With DFT-r2SCAN, we obtain for YbYGe2O7 in C2 a hull distance of 36 meV atom⁻¹, a cohesive energy per atom of 5.80 eV/atom, a density of 5.66 g cm⁻³ and a formation energy with SOC of -2.736 eV/atom.
Calculations on Ag3GeF6 in Pnnm with DFT-HSE06 yield a calculated band gap Eg of 0.00 eV.